Within r²SCAN+rVV10, a gain peak (mostly the Si-H stretch of SiH bonded to three Si) in the infrared difference spectrum (after less before, reacting groups only, field normal to the surface, 20 cm-1 line width) of the step Si-H* + MoO2Cl2 → Si-MoO2Cl* + HCl on H–Si(111) (one Si–H bond per surface Si) (cell area 1.2 nm²) (remark: not checked against measurements; the product may have lower forms) is found to have a ΔI_IR gained per cell (equal-height single line) of 10 km/mol.